Simulation summary

Q: What does LDA give for the Nb-Ni-Ru compound Nb2NiRu [Pmma, #51] (superlattice with 4/4 periodicity)?
A: The density of states within about 0.4 eV of the Fermi level is 1.033 states/eV per atom.

Q: What does r2SCAN give for the Ba-Pt-Au compound Ba3PtAu8 [R-3m, #166]?
A: The density of states within about 0.4 eV of the Fermi level is 0.448 states/eV per atom.

Q: What does HSE06+BSE give for the Be-Ir-Al compound Be4IrAl [F-43m, #216]?
A: The median energy of the optical transitions is 4.042 eV.

Task: estimate the PBEsol result for Li2AuSb [F-43m].
Answer: density of states within about 0.4 eV of the Fermi level 0.097 states/eV per atom

Task: estimate the PET-OMat-S (machine-learned potential) result for the Ni-Pt-Cu compound NiPtCu6 [I4mm, #107] (superlattice with 1/1 periodicity).
Answer: energy of formation -0.06 eV per atom

Q: What does PBEsol give for the Ag-Cd-In-Ga compound Ag2Cd2InGa [Pm, #6]?
A: The volume is 19.3 Å³ per atom.

Task: estimate the SevenNet-0 (machine-learned potential) result for chromium vanadium carbide (CrV2C) [Cmcm, #63] (remark: doubtful: it relaxed to a cell whose proportions differ from the given one's by over 8%).
Answer: elastic Debye temperature 462.5 K

Task: estimate the r2SCAN result for Ti2In2N [R-3m].
Answer: density of states within about 0.4 eV of the Fermi level 0.507 states/eV per atom

Task: estimate the r2SCAN result for the Ta-Pd compound TaPd [P4/nmm, #129].
Answer: lattice constant a 3.288 Å, lattice constant c 6.065 Å, density 14.56 g/cm³, mean distance to the nearest neighbour 2.695 Å and mean distance from Ta to its 14 nearest neighbours 2.974 Å

Q: What does LDA give for the Ti-Cu-Zn compound Ti2CuZn3 [R-3m, #166]?
A: The density of states within about 0.4 eV of the Fermi level is 0.894 states/eV per atom, the spin polarisation near the Fermi level is -5.46 % and the largest spin moment on one atom is 0.814 μB.

Q: What does LDA give for the Fe-Rh-Pt compound FeRhPt [I4mm, #107] (remark: not the ground state)?
A: The volume is 12.9 Å³ per atom.

Q: What does r2SCAN give for InGaAl2Sb4 [P222]?
A: The lattice constant a is 3.186 Å, the lattice constant b is 7.808 Å, the lattice constant c is 7.892 Å, the density is 6.137 g/cm³, the mean distance to the nearest neighbour is 2.833 Å and the mean distance from Sb to its 6 nearest neighbours is 2.988 Å.

Task: estimate the PET-MAD-S 1.6 (machine-learned potential) result for CaBeSbH [P3m1, #156].
Answer: volume 17.3 Å³ per atom

Task: estimate the r2SCAN result for the Zr-Ti-Ir compound ZrTiIr [Imma, #74].
Answer: volume 17.5 Å³ per atom

Task: estimate the WC result for α-USi2.
Answer: density of states within about 0.4 eV of the Fermi level 2.006 states/eV per atom

Q: What does PET-OMat-S (machine-learned potential) give for the Mn-Co-Ni compound Mn2CoNi [Cmmm, #65]?
A: The bulk modulus is 154 GPa.

Q: What does HSE06 give for silver scandium aluminum oxide (Ag2ScAlO4) [P2/m, #10] (superlattice with 1/1 periodicity)?
A: The mean distance from Al to its 6 nearest neighbours is 1.952 Å and the mean distance from Sc to its 6 nearest neighbours is 2.092 Å.

Task: estimate the RPA@r2SCAN result for ZrSeHBr [R3m, #160].
Answer: energy of formation -1.30 eV per atom

Task: estimate the r2SCAN result for Pd2AgAl [P4/mmm].
Answer: density of states within about 0.4 eV of the Fermi level 0.280 states/eV per atom

Task: estimate the HSEsol result for the Ag-Ga compound Ag2Ga [Cmcm, #63].
Answer: calculated band gap 0.00 eV

Task: estimate the MACE-MPA-0 (machine-learned potential) result for ZrTiPt2Ni2Cd2 [P-4m2, #115] (superlattice with 2/2 periodicity).
Answer: volume 16.2 Å³ per atom

Q: What does PBEsol give for Ca2MgH6 [P-3m1]?
A: The volume is 10.0 Å³ per atom.

Q: What does PBEsol+DMFT give for Sr4NiCo3 [Pmm2]?
A: The largest lasting moment of a d shell in the paramagnet is 0.849 μB, the largest instantaneous moment of a d shell is 1.491 μB and the mass enhancement of the quasiparticles is 2.500.

Q: What does PBEsol give for the Nb-Pd compound NbPd4 [I4/m, #87]?
A: The volume is 14.9 Å³ per atom.

Task: estimate the r2SCAN result for HfZrNi2Si2Ge2 [Pmm2, #25] (superlattice with 1/1 periodicity).
Answer: energy of formation -0.59 eV per atom

Task: estimate the HSE06 result for rubidium zinc phosphide (RbZnP) [P6_3/mmc, #194].
Answer: hole mass (harmonic mean over directions) 0.227 m_e

Q: What does rSCAN give for lead selenide (PbSe2) [Pnnm, #58]?
A: The median energy of the optical transitions is 3.289 eV.

Task: estimate the MACE-MPA-0 (machine-learned potential) result for La2Au2AlInGa4 [Pmm2, #25] (superlattice with 2/2 periodicity).
Answer: volume 21.9 Å³ per atom

Task: estimate the r2SCAN result for BaSrFe2Co2P4 [C222, #21] (superlattice with 1/1 periodicity).
Answer: volume 17.0 Å³ per atom

Q: What does PBEsol give for Ga2Se2S [I4_1md, #109]?
A: The mean electron mass is 0.20 electron masses.

Task: estimate the HSE06 result for Ag2AlFeCl6I2 [P1, #1] (superlattice with 1/1 periodicity) (remark: doubtful: it relaxed to a cell whose proportions differ from the given one's by over 8%).
Answer: calculated band gap 2.59 eV

Q: What does SevenNet-l3i5 (machine-learned potential) give for magnesium zinc carbide (MgZnC) [R-3m, #166] (superlattice with 2/2 periodicity)?
A: The energy of formation is 0.29 eV per atom.